DFT results

Task: estimate the r2SCAN+rVV10//rev-vdW-DF2 result for HCO adsorbed on Ru(10-15) precovered with 0.6 cymene per nm² (1.69 nm² cell, cymene: p-cymene) (remark: the same calculation in rev-vdW-DF2 missed its lab check on clean surfaces; the search may have missed a lower arrangement of the layer).
Answer: ΔE$_{form}$ with CH$_4$, H$_2$O and H$_2$ gases as the energy reference 0.65 eV

Q: What does r2SCAN meta-GGA give for nitrogen substituting for oxygen in amorphous InGaZnO$_4$ (at an O site originally bonded to Ga at 1.88 Å, Zn at 2.06 Å, Ga at 2.15 Å, In at 2.18 Å, Fermi level at the conduction band minimum, against ½N2 and ½O2) (remark: a learned potential made the glass; not checked against measurements, and a related check on crystals missed; a single hole may be bound too weakly; one site in one model; may include the glass's own relaxation)?
A: The energy required to form the defect in charge state 0 is 4.46 eV.

Q: What does rev-vdW-DF2 give for CHOH(ads) on Cl-precovered Mo(110) with an Cl areal density of 8.9 × 10^14 cm⁻² (surface cell area 1.12 nm²) (remark: this method missed its lab check on clean surfaces)?
A: The ΔE$_{form}$ with CH$_4$, H$_2$O and H$_2$ gases as the energy reference is 2.21 eV.